Computed values

Formula	Symmetry	Case	Functional	Remark	Mean electron effective mass [m_e]
CsCu2P	I41/amd	at 2 GPa	PBEsol	-	0.38
C4H5N3O2	P1	-	rVV10	doubtful	2.54
SrPbHf2O6	Pmma	Pmma order with 67% unlike pairs	PBEsol	doubtful: two programs disagree under PBEsol	0.83
Sc4In3N7	I4/mmm	I4/mmm order with 57% unlike pairs	PBEsol	-	0.29